[r2SCAN] Zr2GaC (P63/mmc): calculated band-gap energy = 0.00 eV